* ordered Sn0.5Ge0.5 (10-11) surface [P63/mmc], 10.9 Å film, hydrogen-capped: DFT-r2SCAN distance between the film's outermost nuclei other than H 10.37 Å, shortest distance between two atoms other than H 2.440 Å
* hexagonal diamond silicon (10-11) surface, 7.3 Å film, hydrogen-capped: DFT-HSE06 distance between the film's outermost nuclei other than H 6.431 Å, shortest distance between two atoms other than H 2.319 Å
* GeSi5 (10-11) surface [R32], 11.1 Å film, hydrogen-capped: DFT-HSE06 distance between the film's outermost nuclei other than H 10.54 Å, shortest distance between two atoms other than H 2.340 Å
* ordered Si0.5Ge0.5 (010) surface [Cm], 5.9 Å film, hydrogen-capped: DFT-r2SCAN distance between the film's outermost nuclei other than H 3.912 Å, shortest distance between two atoms other than H 2.341 Å
* Ge2Si5 [C2/m], (100) surface, 15.7 Å film, hydrogen-capped: DFT-HSE06 distance between the film's outermost nuclei other than H 14.63 Å, shortest distance between two atoms other than H 2.349 Å
* Ge3Si2 [I41/amd], (001) surface, 20.9 Å film, hydrogen-capped: DFT-HSE06 distance between the film's outermost nuclei other than H 19.51 Å, shortest distance between two atoms other than H 2.374 Å
* ordered Ge0.75Si0.25 (010) surface [Pmm2], 19.5 Å film, hydrogen-capped: DFT-HSE06 distance between the film's outermost nuclei other than H 17.07 Å, shortest distance between two atoms other than H 2.370 Å
* GeSi2 (100) surface [P21/m], 11.0 Å film, hydrogen-capped: DFT-HSE06 distance between the film's outermost nuclei other than H 9.578 Å, shortest distance between two atoms other than H 2.344 Å
* ordered Si0.5Ge0.25Sn0.25 (100) surface [P2/m], 6.7 Å film, hydrogen-capped: DFT-r2SCAN distance between the film's outermost nuclei other than H 4.243 Å, shortest distance between two atoms other than H 2.351 Å
* Si3Ge2Sn (010) surface [Cm], 6.0 Å film, hydrogen-capped: DFT-HSE06 distance between the film's outermost nuclei other than H 4.149 Å, shortest distance between two atoms other than H 2.345 Å
* SnSi2Ge3 (010) surface [Cmc21], 10.5 Å film, hydrogen-capped: DFT-r2SCAN distance between the film's outermost nuclei other than H 8.196 Å, shortest distance between two atoms other than H 2.374 Å
* Ge5Si [P-62m], (10-10) surface, 11.9 Å film, hydrogen-capped: DFT-HSE06 distance between the film's outermost nuclei other than H 9.870 Å, shortest distance between two atoms other than H 2.374 Å
* ordered Si0.5Sn0.5 (10-10) surface [P-3m1], 3.7 Å film, hydrogen-capped: DFT-HSE06 distance between the film's outermost nuclei other than H 2.475 Å, shortest distance between two atoms other than H 2.329 Å
* SnGe2 (001) surface [I41/amd], 18.0 Å film, hydrogen-capped: DFT-r2SCAN distance between the film's outermost nuclei other than H 16.49 Å, shortest distance between two atoms other than H 2.512 Å
* SnGeSi (010) surface [Imma], 6.3 Å film, hydrogen-capped: DFT-r2SCAN distance between the film's outermost nuclei other than H 4.134 Å, shortest distance between two atoms other than H 2.436 Å
* Ge [P42/mnm], (101) surface, 9.7 Å film, hydrogen-capped: DFT-HSE06 distance between the film's outermost nuclei other than H 7.595 Å, shortest distance between two atoms other than H 2.439 Å
* SnGe3 [Cmcm], (001) surface, 6.3 Å film, hydrogen-capped: DFT-r2SCAN distance between the film's outermost nuclei other than H 4.167 Å, shortest distance between two atoms other than H 2.438 Å
* ordered Sn0.2Ge0.4Si0.4 (001) surface [C2/m], 11.0 Å film, hydrogen-capped: DFT-HSE06 distance between the film's outermost nuclei other than H 10.44 Å, shortest distance between two atoms other than H 2.354 Å
* Sn3Ge2Si [I-4m2], (100) surface, 8.6 Å film, hydrogen-capped: DFT-r2SCAN distance between the film's outermost nuclei other than H 6.418 Å, shortest distance between two atoms other than H 2.590 Å
* SnSi3 [Imm2], (010) surface, 6.6 Å film, hydrogen-capped: DFT-HSE06 distance between the film's outermost nuclei other than H 4.211 Å, shortest distance between two atoms other than H 2.342 Å
* SnGe5 (110) surface [Cmc21], 12.3 Å film, hydrogen-capped: DFT-r2SCAN distance between the film's outermost nuclei other than H 10.23 Å, shortest distance between two atoms other than H 2.439 Å
* 4H-silicon carbide (10-10) surface, 5.3 Å film, hydrogen-capped: DFT-r2SCAN distance between the film's outermost nuclei other than H 4.405 Å, shortest distance between two atoms other than H 1.871 Å